Simulation summary

[rev-vdW-DF2] Mg substituting for one Si atom in the top layer of the Co/Si-terminated CoSi2(110) surface: Δz of Mg from the topmost clean-surface atoms (positive outward) = 0.43 Å, Mg displacement from the ideal lattice site = 0.49 Å, d_min(Mg–Co) = 2.59 Å, d_min(Mg–Si) = 2.75 Å, QTAIM charge of Mg = 1.38 e, maximum displacement of the host atoms = 0.21 Å